Q: What does r2SCAN+rVV10//rev-vdW-DF2 give for adsorbed Mo(PF3)6 on the Si-terminated tetragonal-phase MoSi2(112) slab with a preadsorbed CH3 coverage of 3.6 nm⁻² (1.65 nm² cell) (remark: the same calculation in rev-vdW-DF2 missed its lab check on clean surfaces)?
A: The adsorption energy (negative if bound) is -0.67 eV and the change in adsorption energy from the clean surface (positive if weaker) is -0.03 eV.

Task: estimate the HISS result for defect complex of N_O and H near the interface of amorphous SiO2 on amorphous InGaZnO4 (1.3 Å into the amorphous InGaZnO4 from interface 1) (remark: one site in one model; shallow levels aren't counted; the passivant doesn't stay bonded at the defect; includes a wider rearrangement of the stack; a more oxidized form may be more stable).
Answer: stable charge with the Fermi level at the VBM of amorphous InGaZnO4 6 e and stable charge with the Fermi level at the CBM of amorphous InGaZnO4 0.00 e

Task: estimate the harmonic transition-state theory on RPBE//rev-vdW-DF2 result for the reaction Ni(tmeda)Cl2* → Ni(tmeda)Cl* + Cl* on Ni/Si-terminated NiSi(111) precovered with 5.2 Cl per nm² (1.54 nm² cell, tmeda: tetramethylethylenediamine) (remark: the layer rearranges into a higher form than its reference, and a lower one may exist; the search may have missed a lower arrangement of the layer; any barrier to entering the layer is left out; may be too fast, as any rise to the separated fragments isn't counted; may be bound too weakly, as this method favours another spin).
Answer: log10 of the reaction probability per collision from the gas (300 °C, if the layer doesn't block it) -15.1

Q: What does r2SCAN molecular dynamics give for the recoil ejection of GeCl from the surface of initially clean Ge(100)-p(2×2) (asymmetric dimers) with 6.3 Cl/nm² added (kick along the outward normal to the group GeCl as a whole, which has 3 Ge-Ge bonds to the surface and whose Ge lies 2.03 Å below the highest atom, 1.28 nm² cell at 0 K, one trajectory after a recoil of 6.591 eV)?
A: The force pulling the GeCl back (at 15.8 fs) is 2.77 eV/Å, the force pulling the GeCl back (at 32.64 fs) is 3.53 eV/Å, the force pulling the GeCl back (at 51.77 fs) is 1.84 eV/Å, the force pulling the GeCl back (at 78.95 fs) is 0.82 eV/Å, the force pulling the GeCl back (at 105.03 fs) is 0.85 eV/Å and the force pulling the GeCl back (at 131.23 fs) is 0.85 eV/Å.

Task: estimate the hybrid DFT (HSE06) result for a defect pair of magnesium at the gallium position and magnesium at the gallium position in β-gallium sesquioxide (charge 0, spin 1, on the Ga site with 4 O at a mean 1.84 Å and the Ga site with 6 O at a mean 2.00 Å, about C1 symmetry, nucleus: Ga with 4 O at 1.82 to 1.88 Å, 1.88 Å from the atom with the most spin) (remark: the isotropic part lacks core polarization).
Answer: isotropic ⁶⁹Ga hyperfine coupling a -38.3 MHz and axial ⁶⁹Ga hyperfine coupling b (A∥ = a + 2b) -0.57 MHz

Task: estimate the transition-state theory with Eckart tunneling on ωB97M-V//ωB97X-D3(BJ) result for the gas-phase silylation YCl3 + Si2Cl6 → Y(SiCl3)Cl2 + SiCl4 (remark: not checked against measurements).
Answer: log10 of the rate constant in cm³ molecule⁻¹ s⁻¹ (100 °C, high-pressure limit) -23.4, log10 of the rate constant in cm³ molecule⁻¹ s⁻¹ (200 °C, high-pressure limit) -21.7, log10 of the rate constant in cm³ molecule⁻¹ s⁻¹ (300 °C, high-pressure limit) -20.5 and log10 of the rate constant in cm³ molecule⁻¹ s⁻¹ (400 °C, high-pressure limit) -19.7

Task: estimate the PW6B95-D3(BJ)//ωB97X-D3(BJ) result for HfCl4 + Si2Cl6 → Hf(SiCl3)Cl3 + SiCl4 (silylation, gas phase) (remark: not checked against measurements; an atom bridges the metal and another atom in the product).
Answer: reaction enthalpy at 298 K 98.3 kJ/mol

Task: estimate the HSE06 on r2SCAN geometries result for cleavage along the (110) plane of ceric oxide (Fm-3m, no. 225) (fluorite-type structure, with a stepped cut in a cell of 3.85 × 10.88 Å) (remark: not checked against measurements; may depend on the slab's thickness).
Answer: relaxed work of separation (both faces together, for the lowest structure found in r2SCAN) 2.07 J/m²

Q: What does r2SCAN ΔSCF on r2SCAN+rVV10 geometries give for a surface Rh atom (bonded to 9 Rh, and to Cl of the adsorbate; level with the adsorbate-free surface's top heavy atom; one of 6 alike) beside the adsorbed product of the step TiCl3* → TiCl2* + Cl* (earlier: TiCl4 dissociates at its bond to Cl) on Rh(111) (clean surface) (coverage 1.01 per nm²) (remark: its lab check passed, but had no case like this; the product may have lower forms)?
A: The core-level Rh 3d5/2 binding energy (from the Fermi level, calibrated to one measured line) is 306.89 eV, the core-level Rh 3d5/2 binding-energy shift (relative to the substrate's own line) is -0.33 eV, the initial-state part of the Rh 3d5/2 shift (relative to the substrate's own line) is -0.39 eV and the final-state (screening) part of the Rh 3d5/2 shift (relative to the substrate's own line) is 0.06 eV.

Q: What does PBEsol on HSE06 geometries give for La on Hf's site next to Y on Hf's site in HfZrO4 (Pc) (polar orthorhombic phase, Hf and Zr in alternate (001) planes, charge -1, spin 1/2, about C1 symmetry, nucleus: Zr with 7 O at 2.03 to 2.28 Å, 2.07 Å from the atom with the most spin) (remark: this charge is never the stable one; the isotropic part lacks core polarization)?
A: The axial ⁹¹Zr hyperfine coupling b (A∥ = a + 2b) is 0.51 MHz.

Task: estimate the rev-vdW-DF2 result for Al(CH3CH(CH2)CH3)(CH3) adsorbed on Al-terminated D023-ZrAl3(110) (remark: this method missed its lab check; some starts fell apart, so it may be short-lived).
Answer: formation energy (against Al(s), CH4(g) and H2(g)) 2.30 eV

Q: What does LAK on r2SCAN geometries give for a Zn atom (bonded to 4 O at 1.88 to 2.08 Å) in a-InGaZnO (In:Ga:Zn = 1:4:1) (defect-free, quenched sample 6) (remark: such values missed their lab check; a learned potential made the glass)?
A: The quadrupole coupling C_Q of ⁶⁷Zn is -26.1 MHz.

Q: What does r2SCAN with half a core hole give for an O atom (neighbours In at 2.02 Å (which has 4 O), In at 2.08 Å (5 O), In at 2.32 Å (6 O), In at 2.44 Å (6 O); 2.48 Å from the defect) at an O vacancy (charge +2; the missing O was bonded to 3 In; nearest metals In at 2.3 Å, In at 2.3 Å, In at 2.4 Å, Zn at 3.1 Å and In at 3.6 Å) in a-InZnO (In:Zn = 2:1) (1 eV broadening, energy scale calibrated to ZnO's measured peak) (remark: not checked against measurements; a learned potential made the glass)?
A: The peak cross-section of the O K-edge absorption (1st of 2 peaks) is 1.10 Mb and the peak cross-section of the O K-edge absorption (2nd of 2 peaks) is 0.94 Mb.

Q: What does DFT (r2SCAN) give for interstitial iodine in dititanium nitride (P42/mnm, no. 136) (most stable site, I next to 8 Ti and 3 N, host Ti/N displaced off the lattice sites, I taken from I2 gas) (remark: not checked against measurements; the lowest interstitial has a host atom off its site, which may take a high barrier to reach; in the undisturbed crystal it would dissolve less, bind to vacancies more strongly and perhaps move faster; the small cell strains the interstitial, raising its energy)?
A: The solution energy (without zero-point energy) is 6.84 eV and the solution energy (with zero-point energy) is 6.87 eV.

Q: What does DFT (r2SCAN) give for a defect pair of boron at the gallium position and tin at the gallium position in wurtzite gallium mononitride (charge +1)?
A: The Bader charge of N (one atom 1.0 Å from the defect's centre) is -1.68 e, the Bader charge of N (mean over 2 atoms 2.3 Å from the defect's centre) is -1.73 e, the Bader charge of N (mean over 2 atoms 2.6 Å from the defect's centre) is -1.60 e, the Bader charge of Ga (one atom 2.7 Å from the defect's centre) is 1.60 e, the Bader charge of N (one atom 3.0 Å from the defect's centre) is -1.74 e and the Bader charge of Ga (mean over 2 atoms 3.5 Å from the defect's centre) is 1.61 e.

Q: What does RPBE on rescaled r2SCAN geometries give for a freestanding nanowire (growth direction [100], diameter 0.78 nm) of trimolybdenum silicide (Pm-3n, no. 223) (16 atoms per repeat, as Mo12Si4, 300 K, current along the wire) (remark: not checked against measurements)?
A: The ballistic conductance (Fermi level shifted by -0.2 eV) is 7.22 G₀, the ballistic conductance (Fermi level shifted by -0.1 eV) is 6.19 G₀, the ballistic conductance (Fermi level shifted by +0.1 eV) is 5.47 G₀ and the ballistic conductance (Fermi level shifted by +0.2 eV) is 5.43 G₀.

Q: What does G0W0@ωB97X-D3(BJ)//ωB97X-D3(BJ) give for gaseous WMe6 (name: hexamethyltungsten) (remark: not checked against measurements)?
A: The binding energy of occupied level 1 (counted from the highest, with levels of like energy grouped) is 8.9 eV, the binding energy of occupied level 2 (counted from the highest, with levels of like energy grouped) is 9.6 eV, the binding energy of occupied level 3 (counted from the highest, with levels of like energy grouped) is 10.6 eV, the binding energy of occupied level 4 (counted from the highest, with levels of like energy grouped) is 12.1 eV, the binding energy of occupied level 5 (counted from the highest, with levels of like energy grouped) is 12.5 eV and the binding energy of occupied level 6 (counted from the highest, with levels of like energy grouped) is 13.7 eV.

Task: estimate the ωB97M-V/SMD//B3LYP-D4 result for the aqueous cleavage of the Si-O bond of Si(OH)2-O in the ring Si(OH)2O(SiH2O)4 (a cluster model of SiO2) by HF with HCl (3 further explicit waters, etchant at 1 mol/L, its parts already together, associative path) (remark: this method missed its lab check).
Answer: electronic energy of the product complex relative to the separated reactants -71.3 kJ/mol

Q: What does DFT (r2SCAN) give for one O atom captured by the Ti monovacancy in Ti2AlN (P63/mmc, no. 194) (O next to 3 Al and 1 Ti) (remark: rough, from a coarse k-mesh)?
A: The relaxation volume is 3.3 Å³.

Q: What does HISS give for W_Hf near the a-HfO2/monolayer WSe2 interface (2.7 Å into the amorphous HfO2 from interface 1, at a site bonded to 7 O, Fermi level at the VBM of monolayer WSe2, against bcc W and hcp Hf) (remark: one site in one model; includes a wider rearrangement of the stack; not converged with the cell's size; a hybrid's energy for a metal is a doubtful reference; not checked against measurements)?
A: The formation energy (charge -1) is 8.78 eV.

Q: What does RPBE give for O diffusion along the coincidence interface of Ir(111) with N-terminated WC-type TaN(0001) (matched at 16:13 surface cells, rotated by 13.9°, TaN strained by 2.7% and 2.7%) (remark: the same calculation in r2SCAN missed its lab check; an idealized interface; metastable, as the host can rebuild around the defect; some host atoms leave their sites in the lowest form)?
A: The segregation energy from its most stable site in bulk Ir (negative if bound) is -2.29 eV.

Q: What does r2SCAN molecular dynamics give for the recoil ejection of NH3 from the surface of rearranged form of amorphous Si3N4 with NH2 and NH, then modified (added HCl: 3.4 per nm²) (kick along the outward normal to the group NH3 as a whole, which has 1 N-Si bond to the surface and whose N lies 2.00 Å below the highest atom, 1.16 nm² cell at 0 K, one trajectory after a recoil of 4.206 eV) (remark: may be off, as the trajectory didn't conserve energy well; a learned potential made the glass)?
A: The rise of the NH3 (at 125.02 fs) is 3.51 Å.

Q: What does ωB97X-D3(BJ) give for the gas-phase reaction of IrCl3 with N2H4 giving the oxidative-addition product Ir(NH2)2Cl3?
A: The activation entropy at 298 K and 1 bar (from separated reactants, triplet path) is -184.8 J/(mol K) and the zero-point contribution to the activation enthalpy (from separated reactants, triplet path) is -2.2 kJ/mol.

Task: estimate the hybrid DFT (HSE06) result for lanthanum at the silicon position in 4H-carborundum (4H polytype, quasi-cubic (k) Si site, neutral, 1 unpaired electron) (remark: from a small supercell, whose images affect the defect strongly).
Answer: distance from La to C (the nearest C) 2.28 Å, distance from La to C (the 2nd to 3rd nearest C) 2.28 Å and distance from La to C (the 4th nearest C) 2.31 Å